Simulation summary

At the DFT (PBEsol) level, Mn4N in Pm-3m (+1.6% uniaxial strain along [111], other dimensions held) (remark: doubtful) shows an avg. NN distance rNN of 2.005 Å, a d_min(Mn–first shell) of 1.854 Å and a d_max from Mn to its first coordination shell of 2.636 Å.
According to DFT (PBEsol), NiCoCeSb₂ in P4/nmm, No. 129 (fixed CeCoNiAs₂ cell) has an avg. NN distance rNN of 2.469 Å and an average Sb-site bond length (first coordination sphere) of 2.357 Å.
At the DFT (PBEsol) level, MnN in I4/mmm (+2% biaxial strain in the (001) plane, other dimensions held) shows an avg. NN distance rNN of 2.021 Å, a d_min(N–first shell) of 2.021 Å and a d_max from N to its first coordination shell of 2.094 Å.
According to r2SCAN meta-GGA, W₂LaSiGeC in P4mm, No. 99 (fixed LaCr₂SiGeC cell) has an avg. NN distance rNN of 2.271 Å and a ⟨d⟩ from the W site to its 2 NNs of 2.034 Å.
According to r2SCAN meta-GGA, TaAs₂ (tantalum diarsenide) in C2/m, No. 12 (sheared by +1.5% between the [010] and [001] axes) has an avg. NN distance rNN of 2.599 Å, a d_min(As–first shell) of 2.432 Å and a d_max from As to its first coordination shell of 2.893 Å.
According to r2SCAN meta-GGA, Fe3Ni7 in C2/m (+4.5% biaxial strain in the (001) plane, other dimensions held) has an avg. NN distance rNN of 2.478 Å, a d_min(Fe–first shell) of 2.469 Å and a d_max from Fe to its first coordination shell of 2.732 Å.
At the r2SCAN+rVV10 level, an atomically thin sheet of GeSb₂Se₄ shows an avg. NN distance rNN of 2.764 Å, a thickness excluding van der Waals radii of 10.52 Å, a lattice constant a of 3.965 Å and a ⟨d⟩ from the Sb site to its 6 NNs of 2.882 Å.
According to HSE06 hybrid DFT, HgPbCs₂Cl₆ in Fm-3m, No. 225 (-3.6% [111] uniaxial strain, lateral dimensions fixed) has an avg. NN distance rNN of 2.887 Å, a d_min(Cl–first shell) of 2.644 Å and a d_max from Cl to its first coordination shell of 2.804 Å.